Computed values

According to HSEsol, Zr2WNi (space group P4/mmm) has a near-Fermi-level density of states (DOS, window half-width ≈ 0.2 eV) of 0.662 states/eV per atom and a mean magnitude of the group velocity on the Fermi surface of 4.470 10⁵ m/s.
At the LDA (VWN) level, tetragonal ZnCoY2C (space group #123) shows a near-Fermi-level density of states (DOS, window half-width ≈ 0.2 eV) of 0.625 states/eV per atom.
According to vdW-DF3-opt1, tetragonal Ni3LaSi (space group #99) (on the lattice of LaPd3Si) has a near-Fermi-level density of states (DOS, window half-width ≈ 0.2 eV) of 0.843 states/eV per atom.
According to LAK, hexagonal PtTiGe (space group #189) has a near-Fermi-level density of states (DOS, window half-width ≈ 0.2 eV) of 0.492 states/eV per atom.
According to DFT-LDA, Sc2SeTe (space group R-3m) has a near-Fermi-level density of states (DOS, window half-width ≈ 0.2 eV) of 0.542 states/eV per atom, a mean magnitude of the group velocity on the Fermi surface of 3.410 10⁵ m/s, a G_Hill of 43.71 GPa, a Hill Young's modulus EH of 112.1 GPa, an elastic constant C11 of 137.9 GPa and an elastic constant C12 of 51.25 GPa.
According to r2SCAN+SOC, hexagonal AlPd2Y (space group #194) (+3.38% shear strain between [11-20] and [1-100]) has a near-Fermi-level density of states (DOS, window half-width ≈ 0.2 eV) of 0.547 states/eV per atom, a total energy per atom referenced to zero strain of 2.062 meV atom⁻¹ and a shear stress of 1.133 GPa.
According to HSE, tetragonal InV2 (space group #139) (-3% biaxial strain in the (001) plane, other dimensions held) has a near-Fermi-level density of states (DOS, window half-width ≈ 0.2 eV) of 0.407 states/eV per atom, a mean magnitude of the group velocity on the Fermi surface of 5.731 10⁵ m/s, a total energy per atom referenced to zero strain of 36.91 meV atom⁻¹ and a direction-averaged in-plane stress σip (positive for tension) of -13.44 GPa.
According to WC, orthorhombic ReHfB2 (space group #38) has a near-Fermi-level density of states (DOS, window half-width ≈ 0.2 eV) of 0.435 states/eV per atom and a mean magnitude of the group velocity on the Fermi surface of 4.335 10⁵ m/s.